Calculated properties

According to r²SCAN, K2RuSbO6 (P4/mmm) has a largest site-resolved magnetic moment of 1.31 μ_B, a μ0M of 0.00 T, a modulus of the electron spin polarization P(EF) of 0.0 % and an energy advantage of parallel spin alignment over the best alternative arrangement of -206.7 meV per magnetic atom. At the r²SCAN+rVV10 level, CuMnO2(OH)2 (Cm) (remark: the magnetic order is undecided) shows a largest site-resolved magnetic moment of 2.44 μ_B, a μ0M of 0.33 T and an energy advantage of parallel spin alignment over the best alternative arrangement of -68 meV per magnetic atom. At the r²SCAN level, MnCrO3 (No. 73) shows a largest site-resolved magnetic moment of 3.27 μ_B, a μ0M of 0.00 T and an energy advantage of parallel spin alignment over the best alternative arrangement of -4.3 meV per magnetic atom. According to r²SCAN, SrOsOF4 (No. 15) has a largest site-resolved magnetic moment of 0.58 μ_B, a μ0M of 0.00 T and an energy advantage of parallel spin alignment over the best alternative arrangement of -85 meV per magnetic atom. At the r²SCAN+U level, CsFeTiO4 (No. 5) shows a largest site-resolved magnetic moment of 3.70 μ_B, a μ0M of 0.00 T and an energy advantage of parallel spin alignment over the best alternative arrangement of -119 meV per magnetic atom. According to r²SCAN+U, Mn2Cr5O12 (No. 9) has a largest site-resolved magnetic moment of 2.88 μ_B, a μ0M of 1.24 T and an energy advantage of parallel spin alignment over the best alternative arrangement of 16.9 meV per magnetic atom. At the r²SCAN+U level, TiV2TcO8 (No. 12) shows a largest site-resolved magnetic moment of 1.57 μ_B, a μ0M of 0.47 T and an energy advantage of parallel spin alignment over the best alternative arrangement of 7.1 meV per magnetic atom. At the r²SCAN+U level, Mn3Fe2O2F8 (No. 60) shows a largest site-resolved magnetic moment of 4.23 μ_B, a μ0M of 0.00 T and an energy advantage of parallel spin alignment over the best alternative arrangement of -108 meV per magnetic atom. According to r²SCAN+U, CoFe5O8 (No. 53) has a largest site-resolved magnetic moment of 3.93 μ_B, a μ0M of 0.55 T and an energy advantage of parallel spin alignment over the best alternative arrangement of -201 meV per magnetic atom. According to r²SCAN+rVV10, SrCr2O3 (No. 65) has a largest site-resolved magnetic moment of 2.75 μ_B, a μ0M of 0.00 T and an energy advantage of parallel spin alignment over the best alternative arrangement of -327 meV per magnetic atom. At the r²SCAN level, CeFe2CP (No. 63) shows a largest site-resolved magnetic moment of 2.21 μ_B, a μ0M of 0.00 T, a modulus of the electron spin polarization P(EF) of 0.0 % and an energy advantage of parallel spin alignment over the best alternative arrangement of -109 meV per magnetic atom. At the r²SCAN+U level, MgCoMnF6 (No. 35) shows a largest site-resolved magnetic moment of 4.23 μ_B, a μ0M of 0.00 T and an energy advantage of parallel spin alignment over the best alternative arrangement of -13 meV per magnetic atom. At the r²SCAN+U+rVV10 level, MgMnBrCl3 (No. 9) shows a largest site-resolved magnetic moment of 4.46 μ_B, a μ0M of 0.00 T and an energy advantage of parallel spin alignment over the best alternative arrangement of -17 meV per magnetic atom. At the r²SCAN+U level, CrSO4 (No. 15) shows a largest site-resolved magnetic moment of 3.14 μ_B, a μ0M of 0.00 T and an energy advantage of parallel spin alignment over the best alternative arrangement of -2 meV per magnetic atom. According to r²SCAN+U, KTiF3 (No. 167) (remark: the magnetic order is undecided) has a largest site-resolved magnetic moment of 1.40 μ_B and a μ0M of 0.00 T. At the r²SCAN level, Li2Mn4Au3 (No. 5) shows a largest site-resolved magnetic moment of 4.01 μ_B, a μ0M of 0.00 T, a modulus of the electron spin polarization P(EF) of 0.0 % and an energy advantage of parallel spin alignment over the best alternative arrangement of -309 meV per magnetic atom. According to r²SCAN, Sr3FeRuO7 (No. 107) has a largest site-resolved magnetic moment of 3.55 μ_B, a μ0M of 0.00 T, a modulus of the electron spin polarization P(EF) of 0.0 % and an energy advantage of parallel spin alignment over the best alternative arrangement of -6 meV per magnetic atom. At the r²SCAN level, Ca3NpN4 (No. 139) shows a largest site-resolved magnetic moment of 1.04 μ_B, a μ0M of 0.00 T and an energy advantage of parallel spin alignment over the best alternative arrangement of -23 meV per magnetic atom. At the r²SCAN level, Co9In2Ga8 (P4/mmm) shows a largest site-resolved magnetic moment of 0.74 μ_B, a μ0M of 0.01 T and a modulus of the electron spin polarization P(EF) of 3 %. According to r²SCAN, alpha-VO(SO4) (No. 85) has a largest site-resolved magnetic moment of 0.71 μ_B, a μ0M of 0.15 T and an energy advantage of parallel spin alignment over the best alternative arrangement of 1 meV per magnetic atom. According to r²SCAN, La3Cu4ThO12 (No. 204) has a largest site-resolved magnetic moment of 0.56 μ_B, a μ0M of 0.00 T, a modulus of the electron spin polarization P(EF) of 0.0 % and an energy advantage of parallel spin alignment over the best alternative arrangement of -37 meV per magnetic atom. At the r²SCAN+rVV10 level, GdBiI5Br (No. 2) (remark: the magnetic order is undecided) shows a largest site-resolved magnetic moment of 6.98 μ_B, a μ0M of 0.24 T and an energy advantage of parallel spin alignment over the best alternative arrangement of 0.0 meV per magnetic atom. According to r²SCAN+U, MnF3 (Pnma) has a largest site-resolved magnetic moment of 3.30 μ_B, a μ0M of 0.89 T and an energy advantage of parallel spin alignment over the best alternative arrangement of 7 meV per magnetic atom. Experimentally, MnF3 (monoclinic, C2/c) has an ordered moment of 4 μB (for Mn, neutron diffraction). At the r²SCAN+rVV10 level, Cs2NiO3 (Cmcm) shows a largest site-resolved magnetic moment of 1.78 μ_B, a μ0M of 0.00 T and an energy advantage of parallel spin alignment over the best alternative arrangement of -291 meV per magnetic atom. According to r²SCAN+rVV10, GdOBr (No. 129) has a largest site-resolved magnetic moment of 6.85 μ_B, a μ0M of 0.00 T and an energy advantage of parallel spin alignment over the best alternative arrangement of -5 meV per magnetic atom. According to r²SCAN+rVV10, Cs4Cr6S7 (Amm2) has a largest site-resolved magnetic moment of 3.06 μ_B, a μ0M of 0.00 T and an energy advantage of parallel spin alignment over the best alternative arrangement of -338 meV per magnetic atom. According to r²SCAN, Co7Ni (No. 229) has a largest site-resolved magnetic moment of 2.08 μ_B, a μ0M of 1.89 T, a modulus of the electron spin polarization P(EF) of 67 % and an energy advantage of parallel spin alignment over the best alternative arrangement of 163 meV per magnetic atom. According to r²SCAN+U, Rb2Cr3F9 (No. 1) (remark: the magnetic order is undecided) has a largest site-resolved magnetic moment of 3.06 μ_B, a μ0M of 0.62 T and an energy advantage of parallel spin alignment over the best alternative arrangement of 1 meV per magnetic atom. At the r²SCAN+U level, Mn2Ta2O9 (No. 12) (remark: the magnetic order is undecided) shows a largest site-resolved magnetic moment of 2.59 μ_B, a μ0M of 0.50 T and an energy advantage of parallel spin alignment over the best alternative arrangement of 0.0 meV per magnetic atom. According to r²SCAN+U, NaCoFeO3 (No. 9) has a largest site-resolved magnetic moment of 3.69 μ_B, a μ0M of 0.00 T and an energy advantage of parallel spin alignment over the best alternative arrangement of -136 meV per magnetic atom. At the r²SCAN level, GdScF6 (No. 225) (remark: the magnetic order is undecided) shows a largest site-resolved magnetic moment of 6.84 μ_B, a μ0M of 0.54 T and an energy advantage of parallel spin alignment over the best alternative arrangement of 0.0 meV per magnetic atom. At the r²SCAN+U+rVV10 level, diaspore-type Co(OH)F shows a largest site-resolved magnetic moment of 2.62 μ_B, a μ0M of 0.00 T and an energy advantage of parallel spin alignment over the best alternative arrangement of -8 meV per magnetic atom.